Calculations on TaVPt6 (space group Cmmm) with r²SCAN+D3(BJ) yield a total magnetic moment per atom of 0.15 μB per atom.